First-principles data

CN4Si2 (space group Aea2), biaxial ε_∥ = -1%, (001) plane; GGA-PBEsol; low-frequency dielectric constant: 6.8
magnesium telluride (space group F-43m); r²SCAN; low-frequency dielectric constant: 7.3 [expt.: MgTe (β, wurtzite, P63mc): static permittivity 6.1]
K2PbSTe (space group P21/m); r²SCAN; low-frequency dielectric constant: 9.3
GaIn2P3 (space group Cmc21); GGA-PBEsol (remark: doubtful); low-frequency dielectric constant: 13.3
LaLuO8Ta2 (space group C2); r²SCAN; low-frequency dielectric constant: 21.8
Na2PbHgCl6 (space group R3); r²SCAN; low-frequency dielectric constant: 12.4
B4N3P (space group Pm); GGA-PBEsol; low-frequency dielectric constant: 8.9
ordered Al1.5In0.5S3 (space group Cm); GGA-PBEsol; low-frequency dielectric constant: 7.3
GaNa3O8P2 (space group C2/m); r²SCAN; low-frequency dielectric constant: 11.2
ZnTiF6 (space group Fm-3m), -3% biaxial strain in the (001) plane; r²SCAN; low-frequency dielectric constant: 9.7
F4ORb2STe (space group Cm); r²SCAN+D4; low-frequency dielectric constant: 7.0
F6He2SrTi (space group Fm-3m), lattice parameters set to CaHe2TiF6 values; GGA-PBEsol; low-frequency dielectric constant: 6.1
MgO2Sr (space group P3121); r²SCAN; low-frequency dielectric constant: 11.2
AlInO6SnSr (space group R3); r²SCAN; low-frequency dielectric constant: 11.8
AsKNaRb (space group F-43m); GGA-PBEsol (remark: doubtful); low-frequency dielectric constant: 19.1
AuRbSe2 (space group P4/mbm); r²SCAN; low-frequency dielectric constant: 9.2
Cs2NaLiZn2O4 (space group Cm); r²SCAN; low-frequency dielectric constant: 11.8
hexagonal lithium peroxide (space group P63/mmc), (11-20)-plane biaxial strain: +2%, cell clamped out of plane; r²SCAN; low-frequency dielectric constant: 9.8
In2O6TiZn (space group R3), uniaxial strain ε = -3% along [0001]; GGA-PBEsol; low-frequency dielectric constant: 20.9
BaO6PbS (space group P312); GGA-PBEsol; low-frequency dielectric constant: 15.9
CaInAsO (space group P63mc); r²SCAN (remark: doubtful); low-frequency dielectric constant: 14.9
CaSr2Te3 (space group P-3m1); GGA-PBEsol; low-frequency dielectric constant: 11.9
Rb3TeH (space group Pm-3m); GGA-PBEsol; low-frequency dielectric constant: 11.9
Na2O6SeSi (space group R3), biaxial ε_∥ = +1.5%, (11-20) plane; r²SCAN; low-frequency dielectric constant: 7.8